Simulation summary

Tl₂AgZnF₆ (I4/mmm, #139) | r2SCAN shifted to the HSE06 gap | calculated absorption onset relative to the band gap 0.19 eV | absorption threshold for vertical transitions at α = 10 μm⁻¹ 2.38 eV | direct absorption coefficient at 589 nm 0.00 per μm | ideal solar cell efficiency η (thickness L = 0.5 μm, direct absorption) 14.6 %
Cs₃AcU₂Se₆ (C2/m, #12) | r2SCAN+rVV10 | average volume per atom 35.5 Å³/atom
AuRhSe₄ (P2/m, #10) | r2SCAN | Se–Se nearest-neighbor distance 2.42 Å | Rh–Se nearest-neighbor distance 2.49 Å | Au–Se nearest-neighbor distance 2.51 Å
BaMgB₂O₅ (C2, #5) | r2SCAN | electron effective mass for density of states calculations 0.53 m0 | effective DOS Nc (T = 300 K) 9.7e+18 per cm³ | energy separation to the next conduction band 1.29 eV | hole eff. mass 3.3 m0 | hole density-of-states effective mass 6.7 m0 | VB effective density of states at 300 K 4.3e+20 per cm³
Sc₂TiRu₃ (P4/mmm, #123) | r2SCAN | density of states at the Fermi level 0.58 per eV per atom
Ba₂MgRh₄Sb₃ (P4̄m2, #115) | r2SCAN | ΔEf -0.74 eV per atom
C₁₀H₈Ag₃ClN₂O₄S₂ (C2/c, #15) | r2SCAN + spin-orbit coupling | energy separation of the spin-split valence bands 0.00 meV | linear spin-splitting coefficient for holes 0.00 eV Å | conduction-band spin splitting 0.00 meV | coefficient α of the linear-in-k spin splitting in the conduction band 0.00 eV Å
Hf₃Zr₃IrSb₂ (P6̄2m, #189) | r2SCAN | total DOS at the Fermi energy calculated with SOC 0.60 per eV per atom
Sr3CaRe2N6 (P-3m1) | r2SCAN | calculated electronic band gap 2.10 eV
La₂PdSn₄ (Amm2, #38) | r2SCAN | ΔEf -0.80 eV per atom
Mg₁₄ZnSi (Amm2, #38) | r2SCAN | Zn-3d N(EF) per eV per Zn atom 0.008 | Si-3p N(EF) per eV per Si atom 0.69
BaCaAu (P2₁/c, #14) | r2SCAN | Ca–Au nearest-neighbor distance 2.96 Å | Ba–Au nearest-neighbor distance 3.33 Å
PtCu₃Zn (C2/m, #12) | r2SCAN | ΔEf -0.20 eV per atom
Ca₂SnO₂Se₂ (C2/m, #12) | r2SCAN | ΔEf -2.08 eV per atom
CaAu₁₁Ga (C2/m, #12) | r2SCAN | Ga NQCC (absolute value) 40.4 MHz | highest Ga NQR frequency 20.4 MHz
GaAlBr₄ (Pnna, #52) | r2SCAN + spin-orbit coupling | r2SCAN+SOC band gap 4.14 eV